Calculated properties

- PdRhO3 [#65]: r2SCAN absorption of a small sphere in water (400 to 700 nm) 12 μm²/μm³, absorption of a small sphere in water (700 to 1350 nm) 6.3 μm²/μm³